First-principles data

compound & space group & case & method & remark & result \\
\hline
TiSn$_3$S$_6$Se$_2$ & No. 8 & Br on the Se site (Br$_\text{Se}$) (next to 2 Sn and 1 Ti), on 1 of 4 sublattice sites & SCAN & doubtful: it includes the strain energy of another functional's geometry & substitution energy -0.88 eV \\
Zr$_2$CN & No. 123 & neutral Zr monovacancy (V$_\text{Zr}$) (next to 4 C and 2 N), supercell size: 32 atoms & DFT (r2SCAN) & - & density of states within about 0.4 eV of the Fermi level 0.211 states/eV per atom \\
ordered AlP$_{0.6}$As$_{0.4}$ & No. 160 & (11$\bar{2}$0) face, 3.9 Å slab & hybrid DFT (HSE06) & - & ionization potential 6.36 eV \\
MoCoSi & No. 216 & (110) face, 9.7 Å slab & RPBE & - & largest spin moment on one atom 0.004 μB \\
L12 Ni$_3$Fe & No. 221 & (111) face, 8.2 Å slab & DFT (PBE) & - & surface energy 2.02 J/m² \\
MoGeSi & No. 107 & (110) face, 7.0 Å slab & DFT (PBE) & - & density of states within about 0.2 eV of the Fermi level 0.734 states/eV per atom \\
HfPtS$_2$Se$_2$ & No. 44 & (110) face, 5.3 Å slab & DFT (PBE) & - & calculated smallest direct gap 0.326 eV \\
germanium nitride (Ge$_3$N$_4$) & No. 220 & B on the Ge site (B$_\text{Ge}$), on 1 of 12 sublattice sites & PET-OMat-S (machine-learned potential) & - & substitution energy 0.00 eV \\